formula	system	theory	remark	core-level Hf 4f7/2 binding-energy shift (relative to the substrate's own line) [eV]
bare (001) surface of monoclinic HfO₂	surface Hf atom (bonded to 5 O, and to O and C of the adsorbate; 0.8 Å below the adsorbate-free surface's top heavy atom) beside intact adsorbed CO2, at a coverage of 0.95/nm²	PBEsol ΔSCF on r²SCAN+rVV10 geometries	its lab check passed, but had no case like this; the surface is metastable, as it has a lower form; less sure for a transition metal in a compound	0.36